Computed values

crystal; theory; shortest bond from adsorbate N to surface Mo [Å]; longest C-C bond length within the adsorbate [Å]; C-N bond length within the adsorbate [Å]
(CH3)3CNH adsorbed on Si-terminated Mo5Si3(110); rev-vdW-DF2; 2.17; 1.54; 1.51